adsorbate-free Ru (0001) facet, Si atom (bonded to 2 N and 2 C) of intact adsorbed SiMe2(NMe2)2, areal coverage of 0.99 per square nanometer by r2SCAN ΔSCF on r2SCAN+rVV10 geometries (remark: not checked against measurements) => initial-state part of the Si 2p3/2 shift (relative to Si bonded to 2 N and 2 C in gaseous SiMe2(NMe2)2, after adding the adsorbate-free surface's work function) 2.99 eV
adsorbate-free Ir (111) facet, Si atom (bonded to 2 N and 2 C) of intact adsorbed SiMe2(NMe2)2, areal coverage of 0.98 per square nanometer by r2SCAN ΔSCF on r2SCAN+rVV10 geometries (remark: not checked against measurements) => initial-state part of the Si 2p3/2 shift (relative to Si bonded to 2 N and 2 C in gaseous SiMe2(NMe2)2, after adding the adsorbate-free surface's work function) 3.30 eV
bare C54-TiSi2(001), Si atom (bonded to N and 3 C; one of 2 alike) of intact adsorbed SiMe3(NHSiMe3), coverage 0.64 per nm² by r2SCAN ΔSCF on r2SCAN+rVV10 geometries (remark: its lab check passed, but had no case like this; the thin slab distorts; the surface is metastable, as it has a lower form; a bond of the surface opens) => initial-state part of the Si 2p3/2 shift (relative to the substrate's own line) 0.63 eV
adsorbate-free Mo (110) facet, Si atom (bonded to 2 N and 2 C) of intact adsorbed SiMe2(NMe2)2, areal coverage of 0.89 per square nanometer by r2SCAN ΔSCF on r2SCAN+rVV10 geometries (remark: not checked against measurements; at best metastable, as a reacted form is lower) => initial-state part of the Si 2p3/2 shift (relative to Si bonded to 2 N and 2 C in gaseous SiMe2(NMe2)2, after adding the adsorbate-free surface's work function) 2.81 eV
adsorbate-free Co (0001) facet, Si atom (bonded to 3 C and Cl) of intact adsorbed SiMe3Cl, areal coverage of 1.19 per square nanometer by r2SCAN ΔSCF on r2SCAN+rVV10 geometries (remark: not checked against measurements; at best metastable, as a reacted form is lower) => initial-state part of the Si 2p3/2 shift (relative to Si bonded to 3 C and Cl in gaseous SiMe3Cl, after adding the adsorbate-free surface's work function) 1.23 eV
clean NiAl(110), Si atom (bonded to 2 N and 2 C) of intact adsorbed SiMe2(NMe2)2, areal coverage of 1.08 per square nanometer by r2SCAN ΔSCF on r2SCAN+rVV10 geometries (remark: not checked against measurements) => initial-state part of the Si 2p3/2 shift (relative to Si bonded to 2 N and 2 C in gaseous SiMe2(NMe2)2, after adding the adsorbate-free surface's work function) 2.81 eV
bare TiN(100), Si atom (bonded to H and 3 C) of intact adsorbed SiHMe3, coverage 0.86 per nm² by r2SCAN ΔSCF on r2SCAN+rVV10 geometries (remark: not checked against measurements) => initial-state part of the Si 2p3/2 shift (relative to Si bonded to H and 3 C in gaseous SiHMe3, after adding the adsorbate-free surface's work function) 0.82 eV
β-Si<sub>3</sub>N<sub>4</sub>(0001) slab terminated by 6.0 NH<sub>2</sub> and 6.0 NH per square nanometer of surface, Si atom (in Cl2Si; bonded to 2 Cl, and to N of the surface) of the adsorbed product of the step N-SiCl3* + H → N-SiCl2* + HCl (earlier: SiCl4 binds at N-H and loses Cl as HCl), areal coverage of 0.67 per square nanometer by r2SCAN ΔSCF on r2SCAN+rVV10 geometries (remark: its lab check passed, but had no case like this; the product may have lower forms) => initial-state part of the Si 2p3/2 shift (relative to the substrate's own line) 1.61 eV